Simulation summary

- tetragonal GePtO4 (No. 109): SevenNet-l3i5 (machine-learned potential) c11 388.0 GPa, c12 44.02 GPa, c13 145.8 GPa, c33 443.2 GPa, c44 99.76 GPa